## the reactant complex of the gas-phase protolysis TiF4 + (CH3)2NNH2 → Ti(CH3N(CH3)NH)F3 + HF, singlet
ωB97X-D3(BJ) results
hydrogen–fluorine distance for the bond that the reaction forms: 2.19 Å
MBO of the H–F bond that forms in the reaction: 0.02

## gas-phase reaction MoOF4 + Si(NH2)(OSiH3)3 → MoO(NHSi(OSiH3)3)F3 + HF, second reactant: a molecular model of an amino group on oxide; surface modeled: silicon oxynitride
ωB97X-D3(BJ) results
new H–F bond length in the second product: 0.93 Å
H–F Mayer bond order in the second product (new bond): 0.97

## gas-phase adduct of TiF4 with H2O2 preceding protonolysis to Ti(OOH)F3 and HF, singlet
ωB97X-D3(BJ) results
hydrogen–fluorine distance for the bond that the reaction forms: 1.94 Å
MBO of the H–F bond that forms in the reaction: 0.04

## transition state for formation of Nb(SiCl3)F4 and HF from NbF5 and SiHCl3 by homogeneous vapor-phase silylation, singlet path
ωB97X-D3(BJ) results
d(H–F) of the forming bond: 1.12 Å
Mayer bond order between the bond-forming H and F atoms: 0.49

## transition state for WF6 + Si(OH)(CH3)(OSiH3)2 → W(OSi(CH3)(OSiH3)2)F5 + HF in the gas phase, singlet path; second reactant: a molecular model of a silanol beside a methyl; surface modeled: a low-k organosilicate
ωB97X-D3(BJ) results
d(H–F) of the forming bond: 1.07 Å
Mayer bond order between the bond-forming H and F atoms: 0.61

## reactant-side complex (gas-phase silylation, AlF3 + SiH2Cl2 → Al(SiHCl2)F2 + HF), singlet
ωB97X-D3(BJ) results
hydrogen–fluorine distance for the bond that the reaction forms: 2.61 Å
MBO of the H–F bond that forms in the reaction: 0.00

## reactant-side complex (gas-phase silylation, GaF3 + SiH2Cl2 → Ga(SiHCl2)F2 + HF), singlet
ωB97X-D3(BJ) results
hydrogen–fluorine distance for the bond that the reaction forms: 2.58 Å
MBO of the H–F bond that forms in the reaction: 0.00

## post-reactive complex in the gas-phase reaction of IrF6 with HCOOH to give Ir(HCOO)F5 and HF, quartet
ωB97X-D3(BJ) results
hydrogen–fluorine distance for the bond that the reaction forms: 0.96 Å
MBO of the H–F bond that forms in the reaction: 0.88

## gas-phase adduct of NbF5 with CH3OH preceding protonolysis to Nb(CH3O)F4 and HF, singlet
ωB97X-D3(BJ) results
hydrogen–fluorine distance for the bond that the reaction forms: 2.32 Å
MBO of the H–F bond that forms in the reaction: 0.00

## gas-phase adduct of RuOF4 with N2H4 preceding protonolysis to RuO(NH2NH)F3 and HF, singlet
ωB97X-D3(BJ) results
remark: spin-contaminated
hydrogen–fluorine distance for the bond that the reaction forms: 2.26 Å
MBO of the H–F bond that forms in the reaction: 0.00

## gas-phase protolysis transition state [TiF4···(CH3)3CNH2]‡ leading to Ti((CH3)3CNH)F3 + HF, singlet path
ωB97X-D3(BJ) results
d(H–F) of the forming bond: 1.01 Å
Mayer bond order between the bond-forming H and F atoms: 0.74

## encounter complex of TaF5 and HN(CH3)2 in the gas-phase protolysis yielding Ta(N(CH3)2)F4 and HF, singlet
ωB97X-D3(BJ) results
hydrogen–fluorine distance for the bond that the reaction forms: 2.52 Å
MBO of the H–F bond that forms in the reaction: 0.00